crystal & symmetry & system & functional & remark & result \\
\hline
Al₆Cu & I4/mmm & (001) in-plane biaxial strain of -2.25%, no out-of-plane cell relaxation & EAM (force field) & - & energy relative to the unstrained cell 11.39 meV/atom; mean in-plane stress, positive in tension -5.814 GPa \\
Pb4Cu4TeSSe4 & P-1 & +1.2% biaxial strain in the (100) plane & MACE-MPA-0 (machine-learned potential) & - & energy relative to the unstrained cell 0.761 meV/atom; mean in-plane stress, positive in tension 0.405 GPa \\
V₄W & I4/m & -1% (001) biaxial strain & PET-OMAD-S (machine-learned potential) & - & energy relative to the unstrained cell 1.984 meV/atom; mean in-plane stress, positive in tension -2.408 GPa \\
triclinic silver dimolybdate & - & (100) in-plane biaxial strain of +2%, no out-of-plane cell relaxation & PET-MAD-S 1.6 (machine-learned potential) & - & energy relative to the unstrained cell 4.177 meV/atom; mean in-plane stress, positive in tension 2.336 GPa \\
Zn₂SnCdTe₄ & I4̄ & -0.75% (001) biaxial strain & DFT (PBEsol) & - & energy relative to the unstrained cell 0.469 meV/atom; mean in-plane stress, positive in tension -0.249 GPa \\
niobium (Nb) & Im3̄m & (110) in-plane biaxial strain of +1.6%, no out-of-plane cell relaxation & ADP (force field) & - & energy relative to the unstrained cell 8.836 meV/atom; mean in-plane stress, positive in tension 4.544 GPa \\
MnTbSb₂ & P4/nmm & +2.4% (001) biaxial strain & PET-OMat-S (machine-learned potential) & - & energy relative to the unstrained cell 9.985 meV/atom; mean in-plane stress, positive in tension 2.572 GPa \\
ordered Mg₀.₂₅Hg₀.₇₅S & R3m & +1.6% (0001) biaxial strain & r2SCAN meta-GGA & - & energy relative to the unstrained cell 3.757 meV/atom; mean in-plane stress, positive in tension 1.516 GPa \\
InTi₃N & Pm3̄m & +2.4% (111) biaxial strain & PET-OMat-S+D3(BJ) (machine-learned potential) & - & energy relative to the unstrained cell 10.30 meV/atom; mean in-plane stress, positive in tension 4.751 GPa \\
Zr₂Ti₂O & P4/mmm & -0.8% (110) biaxial strain & MACE-MPA-0 (machine-learned potential) & - & energy relative to the unstrained cell 1.579 meV/atom; mean in-plane stress, positive in tension -1.906 GPa \\
Hg₃MgSe₃Te & P3m1 & +1.5% (112̄0) biaxial strain & r2SCAN meta-GGA & - & energy relative to the unstrained cell 2.594 meV/atom; mean in-plane stress, positive in tension 0.971 GPa \\
Fe₄BaO₇ & P6₃/m & +2.25% strain along [11̄00], no Poisson relaxation & DFT (PBEsol) & not the ground state; doubtful & energy relative to the unstrained cell 4.011 meV/atom; uniaxial stress, positive in tension 4.665 GPa \\
TaVSiC₃ & P3m1 & +1% strain along [11̄00], no Poisson relaxation & CHGNet 0.3.0 (machine-learned potential) & - & energy relative to the unstrained cell 0.607 meV/atom; uniaxial stress, positive in tension 1.706 GPa \\
TaWMo3 & Cm & -1.2% biaxial strain in the (001) plane & EAM (force field) & - & energy relative to the unstrained cell 6.452 meV/atom; mean in-plane stress, positive in tension -5.382 GPa \\
Mg₂BaP₂O₈ & P3̄ & -2% (0001) biaxial strain & r2SCAN meta-GGA & - & energy relative to the unstrained cell 4.916 meV/atom; mean in-plane stress, positive in tension -2.328 GPa \\
Ga₂NbV₂ & P4/mbm & -2.4% [110] uniaxial strain & SevenNet-0 (machine-learned potential) & doubtful: it relaxed to a cell whose proportions differ from the given one's by over 8% & energy relative to the unstrained cell 2.495 meV/atom; uniaxial stress, positive in tension -2.230 GPa \\